MgNi3(P2O7)2 [P21/c] by HSE06 hybrid DFT → calculated band gap 5.33 eV